Within DFT-PBE, the N<sub>Ge</sub><sup>×</sup> defect (site 2 of 3) in SnGe<sub>3</sub>Si<sub>2</sub>N<sub>8</sub> [Pm] (28-atom cell) (remark: doubtful) is found to have a net spin moment of the cell of 0.333 μB and a largest spin moment on one atom of 0.086 μB.